Computed values

Task: estimate the r2SCAN result for the (11-20) surface of CrRu3 [P-6m2] (5.3 Å film).
Answer: surface energy γ 3.14 J/m²

Q: What does r2SCAN give for P substituting for S in Y6CuSe3S2 [C2/m] (1 in 8)?
A: The electronic DOS in a window of about ±0.4 eV centered on the Fermi energy is 0.390 states/eV per atom.